First-principles data

crystal; case; theory; remark; thermodynamic charge transition level ε(+2/+1) referenced to the Si0.75Ge0.25 valence band maximum [eV]
vacant Si site near the interface between a SiO2 overlayer and Si0.75Ge0.25(001) constrained to the in-plane lattice of Si; d_int = 3.5 Å in Si0.75Ge0.25 (interface #1), 1NN shell: 1 Ge, 3 Si; HISS; "one site in one model; a metastable level in HSE06; the defect moves or rebonds away from this site; a nearby site is lower; a lower state of another sort isn't counted; the same calculation in HSE06 missed its lab check"; 0.07